Computed values

Substitutional O on the N site (O(N)) in BaPdN (P42/mmc, #131) (1/8 substitution) was studied in hybrid DFT (HSE06) (remark: doubtful: it includes the strain energy of another functional's geometry), where its energy of substitution equals -3.21 eV.
Substitutional Nb on the Sn site (Nb(Sn)) in SrLa2SnO6 (P21/c, #14) (1/4 substitution) was studied in DFT (PBEsol), where its energy of substitution equals -2.65 eV.
Within WC, substitutional H on the O site (H(O)) (site 1 of 5) in triclinic CaGe2O5 (1/20 substitution) (remark: doubtful: it includes the strain energy of another functional's geometry) is found to have an energy of substitution of 3.70 eV.
Substitutional Sr on the Bi site (Sr(Bi)) in bismuth oxytelluride (Bi2O2Te) (I4/mmm, #139) (1/10 substitution) was studied in PET-OMat-S (machine-learned potential), where its energy of substitution equals -3.90 eV.